[r²SCAN+rVV10] clean Cu(111), I atom (bonded to 3 Cu of the surface; one of 3 alike) of reacted SiI4 (split into ISi (on Cu) and 3 × I (on Cu)), 1.14 nm⁻² coverage (remark: other products may be lower): shortest adsorbate–surface I–Cu distance = 2.66 Å, maximum I–Cu bond distance to the substrate = 2.67 Å, vertical distance above the highest heavy atom of the adsorbate-free surface = 2.3 Å
[HSE06] ordered Sc0.125Al0.875N (Cm), iron substituting for aluminum, atomically ordered alloy, substitution at the 2a Wyckoff site, 4 neighbouring N atoms, average site–N distance 1.91 Å, atoms exchanged with the pure elements (remark: a hybrid suits this metal reservoir poorly; not checked against measurements): ΔE_f(q = -2) with the Fermi energy at the VBM = 11.29 eV
[LAK + Boltzmann transport with a constant relaxation time] Lu3Ni6Si2 (Im-3m), r2SCAN structure (remark: the same calculation in r2SCAN missed its lab check on Hall coefficients for a constant mean free path): ordinary Hall effect (OHE) coefficient at 295 K (weak field, negative for electrons) = -24.3 ×10⁻¹⁰ m³/C
[PBEsol on rescaled r²SCAN geometries] CoSi2 (Fm-3m), free-standing 0.51 nm thick (111) film, 5 atomic layers, both faces Si-terminated and cut 1.53 Å above the next Si layer, 300 K, current along [10-1] (remark: not checked against measurements): G_ball/W = 6.52 G₀/nm, ballistic Landauer conductance per cross-sectional area G/A = 0.988 ×10¹⁵ S/m², conductance per unit cross section relative to bulk in the ballistic limit = 1.23, conductivity ratio σ/σ_bulk assuming equal, constant relaxation times = 0.998
[HSE06] m-hafnium oxide, copper substituting for hafnium, charge 0, spin 1/2, about C1 symmetry, nucleus: Cu with 4 O at 1.81 to 1.89 Å, part of the defect, 3.06 Å from the atom with the most spin (remark: transition-metal guests' couplings missed their lab check; a lower, rearranged state exists): Fermi contact contribution to the ⁶³Cu hyperfine coupling = -5.12 MHz, anisotropic part (A∥ − A_iso)/2 of the ⁶³Cu hyperfine interaction = 2.40 MHz
[RPBE//rev-vdW-DF2] MoO(NH3)Cl3* → MoO(HCl)(NH2)Cl2* on the Mo/N-terminated β-Mo2N(001) surface: E_TS − E_IS, with the adsorbed reactant as initial state = 1.37 eV
[ωB97M-V//PBE0-D3(BJ)] gas-phase reaction (CH3)3CNH2 → CH3C(CH2)CH3 + NH3 (remark: not checked against measurements): Δ_rH(298 K) = 60.8 kJ mol⁻¹
[r²SCAN on r²SCAN+rVV10 geometries] low-cristobalite SiO2 (101) facet terminated by single silanols at 4.9/nm², C atom (in C12H15HfO; bonded to H, 2 C and Hf; one of 8 alike) of the adsorbed product of the step O-Hf(MeCp)2(OMe)* + H2O → O-Hf(MeCp)2(OH)* + MeOH (earlier: Hf(MeCp)2Me(OMe) binds at O-H and loses Me as CH4), 0.61 nm⁻² coverage (remark: the product may have lower forms): ground-state partial charge on C from Bader analysis = -0.21 e, C Bader charge (core-hole state, incl. hole charge) = -1.29 e, increase in the adsorbate's Bader electron population with the core hole (an overestimate of the charge transfer) = 0.10, max–min spread in initial-state C 1s chemical shifts among like atoms = 0.43 eV
[ωB97X-D3(BJ)] reactant-side complex (gas-phase protolysis, TiF4 + CH3OH → Ti(CH3O)F3 + HF), multiplicity = 1: entropy with respect to the infinitely separated reactants (298 K, 1 bar) = -134.3 J/(mol K), q_Hirshfeld (first reactant fragment) = -0.24 e
[transition-state theory with Eckart tunneling on ωB97M-V//ωB97X-D3(BJ)] gas-phase oxidative addition Mo(CH2CHCH2)Cp(CO) + H2O → MoH(CH2CHCH2)Cp(OH)(CO) (remark: this method missed its lab check on rates; part of the path wasn't followed, so the barrier may be higher; may be far slower at low pressure): log₁₀ reaction probability per collision (100 °C, high-pressure limit) = -10.0, log₁₀ reaction probability per collision (200 °C, high-pressure limit) = -9.0, log₁₀ reaction probability per collision (300 °C, high-pressure limit) = -8.3, log₁₀ reaction probability per collision (400 °C, high-pressure limit) = -7.7
[r²SCAN+rVV10] adsorbate-free TiN(100), reaction HfCl3* → HfCl2* + Cl* (further dissociation; following HfCl4 → HfCl3* + Cl*; the grafted Hf is bonded to one N of the surface), cell cross-section 1.16 nm² parallel to the surface (remark: not checked against measurements; its electronic state is in doubt): reaction energy = 0.89 eV, E_rxn to the product, at the best site located = 0.72 eV
[PBE0-D3(BJ)//ωB97X-D3(BJ)] gas-phase ion-pair dissociation e⁻ + WHF3 → WHF2⁺ + F⁻ + e⁻ (remark: not checked against measurements): thermodynamic threshold (T = 0 K) = 10.46 eV